Computed values

When tetragonal LaYAg2 in P4/mmm, No. 123 is calculated with r²SCAN, the Fermi-level density of states is 0.65 per eV per atom.